{"formula": "wurtzite GaN", "case": "nearest-neighbor Hᵢ–Mn_Ga pair, charge 0, C3v symmetry, atom: the defect's H, with 1 N and 1 Mn as neighbours", "xc": "r2SCAN", "∠N–H–Mn [degrees]": 180}